First-principles data

ZrPd5In in P4/mmm was studied in HSE, where its elastic stiffness coefficient c33 equals 179.5 GPa, its elastic stiffness coefficient c44 equals 79.10 GPa, its Poisson's ratio (Voigt–Reuss–Hill average) equals 0.318, its longitudinal sound speed in the polycrystalline material equals 4.668 km s⁻¹, its S-wave velocity of the polycrystalline material equals 2.410 km s⁻¹ and its Θ_D (elastic) equals 310.5 K.

Ba₄Au₄AsPBi₂ in P6̄m2 was studied in r²SCAN, where its volume equals 30 Å³ per atom.

Within r²SCAN, CuIrAl₁₀ in Pmmm (under +6.75% shear between [010] and [001]) is found to have a near-Fermi-level density of states (DOS, window half-width ≈ 0.4 eV) of 0.315 states/eV per atom, a ΔE vs. the undeformed cell of 9.378 meV per atom and a shear stress τ of 3.062 GPa.

Within MGGAC, TaMoCo4Al2 in P4/mmm (+1.5% biaxial strain in the (001) plane, other dimensions held) is found to have a near-Fermi-level density of states (DOS, window half-width ≈ 0.2 eV) of 0.302 states/eV per atom, a spin polarisation in the vicinity of the Fermi level of 95.65 % and a highest spin moment of any atom of 1.327 μ_B.

SnSi₂O₆ in C222 (pressurized to 5 GPa) was studied in PET-OMAD-S (machine-learned potential), where its volume equals 15 Å³ per atom.

Sr₃TeS₆ in C2/m was studied in rSCAN (remark: doubtful: the gap is so narrow that the bands may be inverted), where its CBM effective mass equals 0.60 m₀.

Within GGA-PBEsol, HfSi5N8 in F-43m is found to have a B_0 of 275 GPa.

Within SevenNet-0 (machine-learned potential), Pd₄Mg₃Al in P4/mmm (P4/mmm ordering, 50% unlike pairs) is found to have a total-energy difference E − E(ordered Im3̄m) of -5.688 meV per atom.